Computed values

When BaHg in Pm-3m, cubic (cell parameters taken from SrHg) is calculated with r²SCAN, the electronic DOS in a window of about ±0.2 eV centered on the Fermi energy is 0.638 states/eV per atom and the average Fermi velocity is 7.470 10⁵ m/s. When CaZn2O3 in P3m1 is calculated with SevenNet-0 (machine-learned potential), the C44 is 10.74 GPa. We ran rev-vdW-DF2 on SnReSe4 in P3m1, trigonal (at 2 gigapascals) and found that its V/N is 22 A^3/atom. We ran TPSS on Bi2ScAlO6 in P4/mmm, tetragonal (at 16 gigapascals) and found that its V/N is 11 A^3/atom. When ScSb (Fm-3m) is measured, a = 5.86 Å (rock-salt). We ran GGA-PBEsol on rock-salt scandium antimonide in Fm-3m, cubic and found that its ρ_calc is 5.669 g/cm^3, its mean nearest-neighbour (NN) spacing is 2.901 angstrom, its a-axis lattice constant is 5.802 angstrom and its ⟨d⟩ from the Sb site to its 6 NNs is 2.901 angstrom. When a sheet of HfSe2 is calculated with PW91, the harmonic average of the effective mass of holes over crystal directions is 0.183 m_0. We ran AM05 on IrPtCo2Cu2 in P3m1, trigonal (+1.5% uniaxial strain parallel to [0001]) and found that its magnetic moment per atom is 0.7 μ_B/atom. As measured, CO2 (solid, Pa-3) has a density of 1.54 g/cm³ (194.7 K, initial density of shock-experiment sample). We ran r²SCAN on CO2 in P6222 and found that its a-axis lattice constant is 4.246 angstrom, its lattice constant c is 4.623 angstrom, its ρ_calc is 3.036 g/cm^3, its mean nearest-neighbour (NN) spacing is 1.384 angstrom and its shortest C–X distance (X any atom) is 1.384 angstrom. Measurements on unstrained AlSb (F-43m) find a hole mass of 0.4 m_e. We ran MS2 on wurtzite aluminum antimonide (biaxially strained by +0.75% in the (0001) plane) and found that its harmonic average of the effective mass of holes over crystal directions is 0.260 m_0, its strain energy per atom is 1.290 meV/atom and its average in-plane normal stress (+ tensile, − compressive) is 0.947 GPa. When TiSi2O6 in C2, monoclinic is calculated with GGA-PBE, the harmonic average of the effective mass of holes over crystal directions is 2.671 m_0. In experiments on unstrained LiTaO3 (R3c), the band gap is 4.8 eV. When lithium tantalate (LiTaO3) in R-3c, rhombohedral (biaxially strained by +3% in the (0001) plane) is calculated with HSE06@PBE, the computed energy gap is 5.0 eV. When V4InC3 in P63/mmc (+3% biaxial strain in the (0001) plane) is calculated with GGA-PBE, the out-of-plane strain normal to (0001) is -1.909 %. When TaVCr2Co2 in Amm2, orthorhombic is calculated with GGA-PBE, the magnetic moment per atom is 0.0 μ_B/atom. We ran r²SCAN on Cd2ZnS3 in P3m1, trigonal and found that its computed lowest direct band-gap energy E_dir is 1.635 eV. When a nanosheet of manganese(II) bromide (MnBr2) is calculated with r²SCAN (remark: not the ground state), the EA is 3.9 eV. We ran PET-MAD-S 1.6 (machine-learned potential) on BaAg2TiSe4 in I222 (+1% biaxial strain in the (001) plane) and found that its V/N is 27 A^3/atom. We ran GGA-PBEsol on hafnium nitride (HfN) in Fm-3m, cubic (cell parameters taken from NbN) and found that its electronic DOS in a window of about ±0.2 eV centered on the Fermi energy is 0.271 states/eV per atom and its average Fermi velocity is 11.93 10⁵ m/s. We ran GGA-PBEsol on YHfZr3AlN2 in P3m1, trigonal (at 10 gigapascals) and found that its V/N is 16 A^3/atom. We ran GGA-PBEsol on a nanosheet of HgSbSeS2 and found that its ionization energy is 5.8 eV. When Li3Al2GaO6 in C2/m, monoclinic is calculated with GGA-PBEsol, the ΔEf is -2.6 eV atom⁻¹. When Hf3GeO8 in P-4m2, tetragonal is calculated with GGA-PBEsol, the lowest ω_opt(Γ) (< 0 if imaginary) is -142.8 cm-1. We ran Stillinger-Weber (force field) on ZnCd3Te4 in P-43m, cubic and found that its aggregate compressional wave velocity VP is 3.534 km/s, its speed of sound (shear waves, polycrystal) is 1.875 km/s and its Debye temperature ΘD from the average sound velocity is 195.5 K. We ran PET-OMat-S (machine-learned potential) on RuCoSi4 in R-3m, rhombohedral and found that its C44 is 67.81 GPa, its VRH Poisson's ratio is 0.371, its aggregate compressional wave velocity VP is 6.377 km/s, its speed of sound (shear waves, polycrystal) is 2.885 km/s and its Debye temperature ΘD from the average sound velocity is 401.4 K. We ran PBE+D3(BJ) on Ga2AlNP2 in Imm2, orthorhombic and found that its electron effective mass is 0.12 m_0. When CoAg in Pm-3m is calculated with GGA-PBE, the electronic DOS in a window of about ±0.2 eV centered on the Fermi energy is 1.265 states/eV per atom, the near-EF spin polarization is -77.14 %, the C11 is 112.4 GPa, the C12 is 135.1 GPa, the C44 is 98.68 GPa and the maximum site-projected spin moment is 1.751 Bohr magnetons. We ran GGA-PBE on Zn6S5Te in Cm, monoclinic (-1% uniaxial strain parallel to [100]) and found that its largest Zn–ligand distance in the first coordination shell is 2.599 angstrom and its average strain perpendicular to the loading direction is 0.277 %. In the lab, BaNbO3 (Pm-3m) shows a = 4.085 Å (perovskite, first of two samples, powder diffraction). When cubic BaNbO3 is calculated with GGA-PBE, the ρ_calc is 6.576 g/cm^3, the mean nearest-neighbour (NN) spacing is 2.234 angstrom, the a-axis lattice constant is 4.126 angstrom and the ⟨d⟩ from the Ba site to its 12 NNs is 2.918 angstrom. When TiReTe4 in P-6m2 (at 1.5 GPa) is calculated with GGA-PBEsol, the electronic DOS in a window of about ±0.2 eV centered on the Fermi energy is 0.690 states/eV per atom. As measured, W (Im-3m) has a C44 of 160.8 GPa (bcc, 298 K), a Poisson's ratio of 0.28 (bulk), a longitudinal speed of sound of 5410 m/s, a transverse speed of sound of 2870 m/s, or 2.87 km/s (bcc) and a Debye temperature of 400 K (calorimetric, low-temperature limit). When tungsten (W) is calculated with GGA-PBE, the C44 is 143.5 GPa, the VRH Poisson's ratio is 0.290, the aggregate compressional wave velocity VP is 5.161 km/s, the speed of sound (shear waves, polycrystal) is 2.806 km/s and the Debye temperature ΘD from the average sound velocity is 368.6 K. When Ba2ZrRuO6 in Fm-3m (-1% biaxial strain in the (001) plane) is calculated with GGA-PBE, the ρ_calc is 6.723 g/cm^3, the mean nearest-neighbour (NN) spacing is 2.195 angstrom, the shortest Ru–neighbor distance in the first coordination shell is 2.003 angstrom, the largest Ru–ligand distance in the first coordination shell is 2.033 angstrom and the out-of-plane strain normal to (001) is 0.595 %. When InGa3Se3S in P3m1, trigonal is calculated with GW (G₀W₀@PBE), the computed energy gap is 1.5 eV. We ran GLLB-SC on barium metaplumbate (BaPbO3) in Imma, orthorhombic (ε = -1.5% along [100], all other strain components zero) (remark: doubtful: the differences between the cells may be largely numerical noise or rounding) and found that its harmonic average of the effective mass of holes over crystal directions is 0.511 m_0.